Zr4Ru7Si6 (Im-3m), neutral Ru vacancy (12-fold site), 34-atom cell by DFT-r2SCAN => avg. 1NN radial relaxation around the defect (+ outward, − inward) -0.027 Å, maximum change in position of a host atom 0.078 Å
dinickel boride(001) slab (Pnma), 12.5 Å thin film by r2SCAN+rVV10 => calculated energy gap 0.00 eV [expt.: bulk Ni2B (I4/mcm): band gap 0 eV (metallic, no gap)]
Y<sub>2</sub>CrMnO<sub>6</sub>(010) slab (P2<sub>1</sub>/c), 11.3 Å thin film by r2SCAN+rVV10 (remark: not the ground state) => ionization potential (IP) 4.69 eV
ordered SrSe<sub>0.8</sub>Te<sub>0.2</sub> (I4/m), Sb on the Se site, sublattice concentration 1/16 by DFT-PBEsol => substitution energy 3.36 eV